compound, theory, remark, "decadic logarithm of the sheet penetration rate (s⁻¹ per opening, from free gas at 1 bar, 25 °C)", "decadic logarithm of the sheet penetration rate (s⁻¹ per opening, from free gas at 1 bar, 400 °C)"
"NH₃/porous graphene (one molecule, free-standing sheet, fused two-ring C10 unit removed, 8 rim atoms with one H each)", transition-state theory on rev-vdW-DF2 on r²SCAN+rVV10 geometries, "not checked against measurements; rough, by a factor of ten or more; no tunnelling", 3.7, 5.1
single H₂O molecule on a free-standing h-BN monolayer with a pore formed by removing one six-membered ring and passivating each of the 6 edge atoms with one H, transition-state theory on RPBE-D3(0) on r²SCAN+rVV10 geometries, "not checked against measurements; rough, by a factor of ten or more; no tunnelling", -6.1, 0.2